First-principles data

- orthorhombic TaWIrPt₅ (#38), with the lattice vectors of TaWIrCo₅: r²SCAN ⟨dNN⟩ 2.540 Å, average distance from the Pt site to its 12 nearest neighbors 2.575 Å
- tetragonal AgCuInGaSe₄ (#82), +3% equibiaxial strain in (100), other strain components zero: HSE06 ⟨dNN⟩ 2.525 Å, minimum first-shell distance around In 2.647 Å, first-shell In bond distance (max.) 2.650 Å
- A15 Cr3Rh (Pm-3n), +4.5% shear strain between [110] and [001]: r²SCAN ⟨dNN⟩ 2.358 Å, minimum first-shell distance around Rh 2.550 Å, first-shell Rh bond distance (max.) 2.586 Å
- monoclinic YSc₄GaN₆ (#10), uniaxial [100] strain of +4.5%, laterally clamped: r²SCAN ⟨dNN⟩ 2.245 Å, minimum first-shell distance around N 2.212 Å, first-shell N bond distance (max.) 2.469 Å
- trigonal NiAgPd₂In₂ (#156), with the lattice vectors of NiAgCu₂In₂: r²SCAN ⟨dNN⟩ 2.648 Å, average distance from the Pd site to its 14 nearest neighbors 2.894 Å
- tetragonal Ru₅Pt₄Mn (#123), with the lattice vectors of Fe₅Pt₄Mn: PBEsol ⟨dNN⟩ 2.605 Å, average distance from the Ru site to its 12 nearest neighbors 2.652 Å
- monoclinic ordered In₀.₅Ga₀.₅Bi (#12), +2.4% equibiaxial strain in (001), other strain components zero: r²SCAN ⟨dNN⟩ 2.920 Å, minimum first-shell distance around In 2.888 Å, first-shell In bond distance (max.) 3.935 Å
- monoclinic TaAs₂ (#12), shear strain of +2.25% between the [010] and [001] directions: r²SCAN ⟨dNN⟩ 2.596 Å, minimum first-shell distance around As 2.432 Å, first-shell As bond distance (max.) 2.902 Å
- SrHgIn3 (I4mm), on the lattice of SrCuIn3: r²SCAN ⟨dNN⟩ 2.867 Å, average distance from the Hg site to its 5 nearest neighbors 2.770 Å
- orthorhombic Pt₅Cu₂Al₇ (#65), -2.4% equibiaxial strain in (001), other strain components zero: r²SCAN ⟨dNN⟩ 2.575 Å, minimum first-shell distance around Cu 2.560 Å, first-shell Cu bond distance (max.) 2.828 Å
- tetragonal Ti₄FeAu₃ (#123), +1.5% equibiaxial strain in (110), other strain components zero: r²SCAN ⟨dNN⟩ 2.754 Å, minimum first-shell distance around Fe 2.549 Å, first-shell Fe bond distance (max.) 2.574 Å
- trigonal Zr₂HfS₂Se₄ (#156), with the lattice vectors of Zr₂TiS₂Se₄: r2SCAN+rVV10 ⟨dNN⟩ 2.613 Å, average distance from the Hf site to its 6 nearest neighbors 2.598 Å